Computed values

AlB (R-3m) was studied in r2SCAN, where its product of resistivity and electron mean free path in the ab plane equals 7.569 10⁻¹⁶ Ω m² and its bulk resistivity × MFP, c direction equals 8.024 10⁻¹⁶ Ω m².
CsCl-type AlRu (-4.5% [111] uniaxial strain, lateral dimensions fixed) was studied in r2SCAN, where its product of resistivity and electron mean free path in the ab plane equals 5.495 10⁻¹⁶ Ω m², its bulk resistivity × MFP, c direction equals 5.446 10⁻¹⁶ Ω m², its strain energy E_s equals 39.02 meV/atom and its σ (uniaxial, tension positive) equals -22.60 GPa.